Calculated properties

At the HSE06 ΔSCF on r2SCAN+rVV10 geometries level, a surface Hf atom (bonded to 6 O, and to O of the adsorbate; 2.0 Å below the adsorbate-free surface's top heavy atom) beside intact adsorbed MoO2Cl2 on hydroxylated m-HfO₂(1̄11) with 2.3 terminal OH, 2.3 bridging OH and 2.3 H₂O per nm² (surface coverage 0.76 nm⁻²) (remark: its lab check passed, but had no case like this; its calibration, in a metal, may not carry over; a bond of the surface opens; less sure for a transition metal in a compound) shows an E_B(Hf 4f7/2) (adsorbate-free surface E_vac = 0, calibrated to one experimental line) of 21.07 eV.